## ZrSnTe3 (Fddd, #70), temperature: 600, bands: hse06, carriers: holes, doping: 19
phonons at Γ and the response to a field (r²SCAN) results
static dielectric constant ε_s (AMSET input): 32.7

## CaNd3Sc4Te8 (R3m, #160)
r2SCAN results
shear elastic modulus: 32 GPa
Young's modulus E: 82 GPa

## DyScHfRu3 (P4mm)
r2SCAN results
intrinsic resistivity at 300 K: 5.7 μΩ cm

## Y2Si7O2 (R-3m, #166)
r2SCAN results
formation energy: -1.25 eV atom⁻¹

## K2HfTe2Cl (P63/mmc, #194)
r²SCAN+rVV10 results
remark: the magnetic order is undecided
maximum atomic magnetic moment μ_max: 0.09 Bohr magnetons
μ_0M: 0.01 T
absolute value of the spin polarization at E_F: 17 %
energy of the lowest non-ferromagnetic order relative to the ferromagnetic state: 1 meV per magnetic atom

## InAlSb2 (P-4m2, #115), temperature: 300
Boltzmann equation in r²SCAN+rVV10 results
r²SCAN+rVV10 κ_l,avg at T = 300 K: 15.7 W/m·K
lowest principal lattice thermal conductivity at 300 K from the phonon Boltzmann equation with r2SCAN force constants: 13.17 W/m·K
anisotropy factor κ_lat(max)/κ_lat(min) at T = 300 K from the BTE with the r2SCAN meta-GGA: 1.29
⟨Γ/ω⟩ (phonon BTE, r2SCAN, 300 K): 0.57 %
off-diagonal share of the lattice thermal conductivity at 300 K from r2SCAN Boltzmann transport: 0.16 %

## InWO4 (Pnma), start: r²SCAN
G₀W₀@r²SCAN results
minimum direct gap from r²SCAN-based G₀W₀: 5.39 eV
energy difference between the lowest direct and fundamental quasiparticle gaps (G₀W₀, r²SCAN starting point): 0.10 eV

## Na2Li2Ca8BiSb3O4 (Pmmm, #47), carriers: both
HSE06 with spin-orbit coupling where it matters, over all directions results
electron effective mass m*: 0.20 mₑ

## Lu3Cu6ScIn2O12 (P-31m, #162)
r²SCAN+U results
formation energy: -2.24 eV atom⁻¹

## K3BaHf2W2O12 (P-4m2, #115)
r²SCAN+rVV10 results
a-axis plasma energy ħω_p: 2.69 eV
ħω_p,b: 2.69 eV
ħω_p,c: 2.72 eV
free-carrier plasma frequency along the direction where it is highest: 2.72 eV

## KBC5 (P-6m2, #187), carriers: electrons
HSE06 results
smallest principal electron effective mass (HSE06): 0.11 mₑ
m_e* (HSE06, heaviest direction): 12.17 mₑ
assured m*_DOS,e (HSE06): 0.92 mₑ
n-type Fermi surface complexity factor N_v*K* from HSE06: 15.4
assured n-type complexity factor calculated with the HSE06 hybrid functional: 12.9
minimum vertical separation between the two lowest conduction bands near the CBM (HSE06): 0.00 eV

## NaLaAl4Si4 (P-3m1, #164)
r²SCAN, with independent particles results
k_film(365 nm): 2.72
365 nm refractive index (RI) of the film: 3.93